DFT results

Crystal; Symmetry; Functional; ρλ along the worst axis [×10⁻¹⁶ Ω m²]; Spin polarization of the current [%]
PtIrNiTi; Pmmm, orthorhombic; DFT (r2SCAN); 23.6; -30